{"compound": "HoAgRb2F6", "space_group": "#87", "system": "in the Rb2NaHoF6 lattice", "method": "HSE06 hybrid DFT", "theoretical electronic band gap [eV]": 4.71}
{"compound": "Ti2CrTe4", "space_group": "#12", "system": "ferromagnetic alignment", "method": "DFT-LDA", "theoretical electronic band gap [eV]": 0.00}
{"compound": "C10H8I2N2Pt", "space_group": "#15", "system": "at 2 GPa", "method": "r2SCAN meta-GGA", "theoretical electronic band gap [eV]": 1.66}
{"compound": "CoRh5", "space_group": "#164", "system": "biaxially strained by +1% in the (0001) plane", "method": "r2SCAN meta-GGA", "theoretical electronic band gap [eV]": 0.00}
{"compound": "Cr2OTeCl2", "space_group": "Pmmn", "system": "at 1 GPa", "method": "HSE06 hybrid DFT", "theoretical electronic band gap [eV]": 0.00}
{"compound": "Cu5Ir", "space_group": "#155", "system": "biaxially strained by -2.25% in the (10-10) plane", "method": "HSE12s", "theoretical electronic band gap [eV]": 0.00}
{"compound": "bismuth diselenide", "space_group": "#72", "method": "HSE06 hybrid DFT", "theoretical electronic band gap [eV]": 0.00}
{"compound": "Ga2PN", "space_group": "#38", "method": "HSE12s", "theoretical electronic band gap [eV]": 0.92}
{"compound": "Co8Fe2WNb", "space_group": "#115", "method": "DFT (PBEsol)", "theoretical electronic band gap [eV]": 0.00}
{"compound": "TaScCa2O6", "space_group": "#123", "method": "HSE06 hybrid DFT", "theoretical electronic band gap [eV]": 3.25}
{"compound": "YAgS2O8", "space_group": "#12", "system": "in the AgInS2O8 lattice", "method": "r²SCAN0", "theoretical electronic band gap [eV]": 6.57}
{"compound": "AlPd3SnNi", "space_group": "#187", "method": "DFT (PBEsol)", "theoretical electronic band gap [eV]": 0.00}
{"compound": "Ti2CrZn", "space_group": "P4/mmm", "method": "PBEsol+DMFT", "theoretical electronic band gap [eV]": 0.00}
{"compound": "Pt2Ge2TeSe", "space_group": "#4", "system": "[010] axis strained uniaxially by +2%", "method": "evGW0@r²SCAN", "theoretical electronic band gap [eV]": 0.75}
{"compound": "triiron aluminide", "space_group": "#139", "method": "r2SCAN meta-GGA", "theoretical electronic band gap [eV]": 0.00, "observed": "Fe3Al (Fm-3m): band gap 0 eV (metallic, no gap)"}
{"compound": "CaSn2S3", "space_group": "P-3m1", "method": "HSE06 hybrid DFT", "theoretical electronic band gap [eV]": 0.89}
{"compound": "CsRbPb2Br6", "space_group": "P4/mmm", "system": "+1.2% shear strain between [110] and [001]", "method": "DD-RSH-CAM", "remark": "doubtful: the k-points may have missed a band edge, or a crossing of bands", "theoretical electronic band gap [eV]": 2.93}
{"compound": "AuPTe", "space_group": "#8", "system": "[010] axis strained uniaxially by +2.4%", "method": "WC", "theoretical electronic band gap [eV]": 0.00}
{"compound": "AuAgK2S2", "space_group": "#12", "method": "DFT-LDA", "theoretical electronic band gap [eV]": 1.88}
{"compound": "C14H4S12", "space_group": "#2", "system": "at 4 GPa", "method": "HISS", "theoretical electronic band gap [eV]": 1.94}
{"compound": "HgPb2SSe2", "space_group": "#36", "method": "r²SCAN50", "theoretical electronic band gap [eV]": 2.79}
{"compound": "Al2AgBa", "space_group": "#166", "method": "MS-PBEl", "theoretical electronic band gap [eV]": 0.00}
{"compound": "Mg2GeSiO6", "space_group": "#9", "system": "[001] axis strained by +2.4%, remaining dimensions unchanged", "method": "DFT (PBEsol)", "theoretical electronic band gap [eV]": 3.16}
{"compound": "MgTiZnGa", "space_group": "Pmmm", "method": "PBEsol+DMFT", "theoretical electronic band gap [eV]": 0.00}